Calculated properties

bixbyite In2O3 in Ia-3, vacancy of In, charge 0, spin 1/2, on the In site with 6 O at a mean 2.19 Å, about C2 symmetry, nucleus: In with 5 O at 2.05 to 2.21 Å, 3.16 Å from the atom with the most spin, mean of 2 alike
functional: DFT-HSE06
remark: the isotropic part lacks core polarization
¹¹⁵In isotropic hyperfine constant: -7.19 MHz
axial hyperfine parameter b for indium-115 (with A∥ = a + 2b): 0.36 MHz

Ga1 In1 O4 Zn1 in P2/m, cobalt dopant on a gallium site (Co_Ga), Ga and Zn ordered in rows, charge +1, spin 3/2, about Cs symmetry, nucleus: In with 6 O at 2.15 to 2.31 Å, 3.68 Å from the atom with the most spin
functional: DFT-HSE06
remark: the ground state is unsure; the isotropic part lacks core polarization
¹¹⁵In isotropic hyperfine constant: 6.03 MHz
axial hyperfine parameter b for indium-115 (with A∥ = a + 2b): 0.24 MHz